DFT results

With r²SCAN+rVV10, we obtain for the reaction MoCl5 → MoCl4* + Cl* at a full inhibitor layer of butyltrihydroxysilane (bound by Si(nBu)(OH)3 → SiC4H11O3* + ½ H2; 5.6 per nm²), less one molecule per cell, on clean TiN(100) (1.78 nm² supercell) (remark: an unconfirmed saddle) a Bader partial charge on the reacting Ti atom in the transition-state structure of 1.90 e, a Bader partial charge on the reacting Mo atom in the transition-state structure of 1.79 e and a Bader partial charge on the reacting Cl atom in the transition-state structure of -0.72 e.